First-principles data

Calculations on tetragonal Rh<sub>7</sub>Sn (P4/mmm) with r2SCAN meta-GGA yield a density of 12.07 g/cm³, an energy above competing phases of 22 meV/atom, a cohesive energy of 5.26 eV/atom and a states at Fermi level of 1.16 per eV per atom.

Calculations on tetragonal CaBeO<sub>2</sub> (I-42d) with r2SCAN meta-GGA yield a density of 3.33 g/cm³, an energy above competing phases of 187 meV/atom and a cohesive energy of 5.80 eV/atom.

Calculations on orthorhombic Sc<sub>3</sub>SbTe<sub>2</sub> (Immm) with r²SCAN+rVV10, harmonic yield a lowest phonon among the waves that double the cell (negative if imaginary) by r2SCAN of 49 cm⁻¹, a highest phonon at Γ without the LO shift by r2SCAN of 225 cm⁻¹, a lowest optical phonon at Γ (negative if imaginary) by r2SCAN of 59 cm⁻¹, a mean phonon frequency by r2SCAN of 139 cm⁻¹, a zero-point energy by r2SCAN of 25.9 meV per atom and a ratio of the lowest phonon gap's upper edge to its lower (1 if there is no gap) by r2SCAN of 1.

With r²SCAN, over all directions, we obtain for rhombohedral yttrium carbodiimide (R-3c) a mean electron effective mass of 1.67 m_e.

With r²SCAN+rVV10, we obtain for tetragonal Zr<sub>2</sub>Zn (211) (I4/mmm) a surface energy of 2.1 J/m2.

Calculations on GaS (R-3m) with r²SCAN+rVV10 yield a net magnetic moment of 0.0 μB/atom.

Calculations on orthorhombic BaCu<sub>2</sub>Se<sub>2</sub> with r2SCAN meta-GGA yield a formation energy of -1.1 eV/atom.

Calculations on monoclinic Sc<sub>2</sub>Zr<sub>3</sub>N<sub>4</sub> (C2/m) (spin-orbit: if heavy) with anisotropic Eliashberg theory in r²SCAN yield a superconducting temperature by anisotropic Eliashberg theory in r2SCAN, with any correction for spin-orbit coupling of 0.8 K.